DFT results

compound & space group & system & functional & remark & result \\
\hline
CoNiKF$_{6}$ & C2 & - & r2SCAN+U shifted to the HSE06 gap & - & 589 nm refractive index for polarization 13° off the c-axis 1.49; real part of the refractive index at 589 nm with the electric field 13° off the a axis 1.54; RI at 589 nm (along b) 1.56 \\
K$_{2}$C$_{2}$O$_{4}$·H$_{2}$O & C2/c & conduction electrons & r2SCAN with spin–orbit coupling & The electrons are so heavy that they may hop rather than move in bands, which the calculation assumes & peak τ-scaled power factor σS²/τ at 600 K 11 ×10¹⁰ W/(m K² s) \\
Sc$_{2}$La$_{2}$Si$_{2}$N & I4/mmm & - & DFT-r2SCAN & - & V$_{zz}$ at the La nucleus -0.87 ×10²¹ V/m²; La NQCC (absolute value) 4.35 MHz; highest La NQR frequency 0.931 MHz; V$_{zz}$ at the Sc nucleus -7.90 ×10²¹ V/m² \\
Pt2AuAl2 & P4/mbm & 197Au Mössbauer spectrum & DFT-r2SCAN & - & Au quadrupole splitting 1.07 mm/s; V$_{zz}$ at the Au nucleus 10.1 ×10²¹ V/m²; Au quadrupolar asymmetry parameter η$_{Q}$ 0.00 \\
InRb$_{6}$S$_{4}$ & P6$_{3}$mc & - & r2SCAN+rVV10 & - & occupied S 3p band center relative to the valence band maximum -3.69 eV \\
AtCl$_{3}$ & Cmc2$_{1}$ & - & r2SCAN+rVV10 & - & At RMS displacement per axis at 0 K 0.041 Å; Cl RMS displacement per axis at 0 K 0.070 Å \\
CuLa$_{2}$Si$_{2}$ & C2/m & - & DFT-r2SCAN & - & V$_{zz}$ at the Cu nucleus 6.12 ×10²¹ V/m²; Cu quadrupolar asymmetry parameter η$_{Q}$ 0.12; Cu NQCC (absolute value) 32.6 MHz; highest Cu NQR frequency 16.3 MHz \\
AgLaBaSeS$_{2}$ & Cmcm & - & r2SCAN with spin–orbit coupling & - & undoped electrical conductivity over relaxation time at 900 K 1.6e-05 ×10¹⁸ per Ω m s \\
SrCaGe(001) [Pnma] on SiO$_{2}$(10$\bar{1}$0) [P3$_{2}$21] & - & - & r2SCAN+rVV10 & - & closest atomic contact across the interface 2.24 Å \\
CuPdCl4 & P-1 & - & r2SCAN+rVV10 & - & magnetic moment per atom 0.0 Bohr magnetons per atom \\
PtScSr & P4/nmm & - & DFT-r2SCAN & - & V$_{zz}$ at the Pt nucleus -19.2 ×10²¹ V/m²; Pt quadrupolar asymmetry parameter η$_{Q}$ 0.00 \\
Ti2Pt2InSb & I-42d & holes & HSE06 with spin–orbit coupling & - & Seebeck coefficient at 900 K and a carrier concentration of 1e+18 cm⁻³ 609 μV/K; Seebeck coefficient at 900 K and a carrier concentration of 1e+19 cm⁻³ 564 μV/K; Seebeck coefficient at 900 K and a carrier concentration of 1e+20 cm⁻³ 368 μV/K; Seebeck coefficient at 900 K and a carrier concentration of 1e+21 cm⁻³ 175 μV/K \\
Pu$_{3}$NpK$_{3}$S$_{8}$ & R$\bar{3}$m & - & r2SCAN+rVV10 & - & width of the fully spin-polarized energy window below the VBM 1.84 eV; E$_{CBM}$(opposite spin) − E$_{CBM}$ 0.90 eV \\
Co$_{5}$Fe$_{3}$ & R$\bar{3}$m & - & r2SCAN with spin–orbit coupling & - & MCA constant -0.59 MJ/m³; anisotropy energy E$_{ani}$ -0.041 meV per magnetic atom \\
Ti(AsO4)F & C2/c & - & DFT-r2SCAN & - & u$_{rms}$(O) along a at 298 K 0.101 Å; root-mean-square displacement of oxygen atoms along b at 298 K 0.095 Å; rms thermal displacement of O atoms parallel to c at 298 K 0.099 Å; u$_{rms}$(F) along a at 298 K 0.115 Å; root-mean-square displacement of fluorine atoms along b at 298 K 0.109 Å; rms thermal displacement of F atoms parallel to c at 298 K 0.115 Å \\
IrSr$_{4}$Ge & C2/c & - & DFT-r2SCAN & - & ω$_{p}$ 1.37 eV; root-mean-square Fermi velocity 2.90 ×10⁵ m/s; resistivity–mean free path product (ρλ) 85.8 ×10⁻¹⁶ Ω m²; ħω_p,min 0.81 eV; maximum plasma frequency 1.91 eV; ρ$_{0λ}$ along the best axis 51.9 ×10⁻¹⁶ Ω m² \\